We ran r²SCAN+rVV10 on the Ga$_2$AsP(001) [zincblende (100)]/MgSe(100) interface and found that its work of separation per unit area is 0.96 J m-2, its shortest distance across the interface is 2.68 Å and its interfacial dipole is 0.89 eV.